DFT results

| formula | space group | case | theory | remark | result |
|---|---|---|---|---|---|
| BaPdCuGa | R3m | - | SCAN+rVV10 | - | calculated band gap 0.00 eV |
| orthorhombic Ti3Mg5 | Pmmm | on the lattice of Ti3In5 | LDA+SOC | - | density of states within about 0.2 eV of the Fermi level 1.176 states/eV per atom; largest spin moment on one atom 0.064 μB; largest orbital moment on one atom, in size 0.001 μB |
| monoclinic Hg2C2P3N | P21 | - | rVV10 | doubtful | electron effective mass 0.41 electron masses |
| orthorhombic La2S2Se | Immm | - | DFT (PBEsol) | - | mean electronic relative permittivity 5.900; long-wavelength refractive index (mean over directions) 2.429 |
| cubic TiCu4Al | F-43m | - | MS2 | doubtful: it includes the strain energy of another functional's geometry | formation energy -0.14 eV per atom |
| orthorhombic Mg4Al | Immm | - | SevenNet-l3i5 (machine-learned potential) | without LO-TO splitting | highest zone-center phonon 202 cm⁻¹ |
| rhombohedral Hf3BN | R3m | - | r2SCAN+D3(BJ)-ATM | - | volume 15.0 Å³ per atom |
| Y4FeRuNi2 | I4/mmm | - | HSE06 hybrid DFT | - | elastic Debye temperature 352.6 K |